Compound  Space group  System  Functional  Remark  Result
Y4RhNi  C2/c  (001) surface, 5.0 Å film  SOGGA  doubtful: it includes the strain energy of another functional's geometry  γ_surf 1.11 J/m^2
2H-TaS2  -  Mg_Ta, 1 out of 8  SevenNet-l3i5 (machine-learned potential)  doubtful: it includes the strain energy of another functional's geometry  substitutional energy 1.45 eV
TiMoC  I41md  -  PBEsol  without LO-TO splitting  highest optical phonon frequency at Γ 713 cm-1
CuFeNb3  Fmmm, no. 69  -  r2SCAN  -  formation enthalpy 0.24 eV per atom
pyrite-type GeN2  -  Ag_Ge, 1 out of 16  mTASK  -  theoretical maximum gap around the Fermi energy 1.875 eV; theoretical gap between the highest occupied and lowest unoccupied levels 0.000 eV
Al7GaP8  P-42m, no. 111  neutral V_Al (site 2 of 4), periodic cell with 64 atoms  HSE06  -  theoretical maximum gap around the Fermi energy 1.000 eV; theoretical gap between the highest occupied and lowest unoccupied levels 0.922 eV; total spin moment per cell 3 μB; highest spin magnetic moment among all atomic sites 0.385 μB
scheelite-type YVO4  I41/a  Ti substituting for V, 1 in 4  PBEsol  -  total spin moment per cell 0.999 μB; highest spin magnetic moment among all atomic sites 0.138 μB
BaAuAl2Ge  I4mm  -  HSE03  -  density of states within about 0.4 eV of the Fermi energy 0.278 states/eV per atom
Zr2Hf2S7Te  Pm, no. 6  Se_S (site 3 of 7), 1 out of 14  r2SCAN  doubtful: it includes the strain energy of another functional's geometry  substitutional energy 0.40 eV
Au2ZrHfGe4  P4mm, no. 99  neutral V_Zr, periodic cell with 32 atoms  vdW-DF2  -  density of states within about 0.4 eV of the Fermi energy 0.459 states/eV per atom
Ti3Pd5  P4/mmm  Sn substituting for Pd (next to 2 Pd and 8 Ti), 1 in 20  r2SCAN+D3(BJ)-ATM  -  density of states within about 0.4 eV of the Fermi energy 0.658 states/eV per atom
Pd2LaBaSb2 (11-20) surface  P-3m1, no. 164  t_film = 4.6 Å  PBEsol  -  electron work function 4.12 eV